Simulation summary

When Ge<sub>P</sub> (site 2 of 3) in Al<sub>5</sub>AsP<sub>3</sub>Sb (R3m) (1-in-12 replacement) is calculated with LDA (remark: doubtful), the total spin magnetic moment of the cell is 0.001 μB and the maximum spin magnetic moment on a single atom is 0.000 μB. We ran SCAN+rVV10 on Mo substituting for Zr in ZrSe3 (P21/m) (1 in 12) (remark: doubtful: the moment doesn't fit the electron count, so bands are partly filled on this k-mesh) and found that its total spin magnetic moment of the cell is 0.668 μB and its maximum spin magnetic moment on a single atom is 0.956 μB. When Ge<sub>Tl</sub> in F<sub>6</sub>PdTl<sub>2</sub> (Fm-3m) (1-in-8 replacement) is calculated with LDA, the total spin magnetic moment of the cell is 0.949 μB and the maximum spin magnetic moment on a single atom is 0.189 μB. We ran optB88-vdW on Ir<sub>W</sub> in O<sub>3</sub>W (P-42<sub>1</sub>m) (1-in-8 replacement) (remark: doubtful: the moment doesn't fit the electron count, so bands are partly filled on this k-mesh) and found that its total spin magnetic moment of the cell is 2.347 μB and its maximum spin magnetic moment on a single atom is 0.902 μB.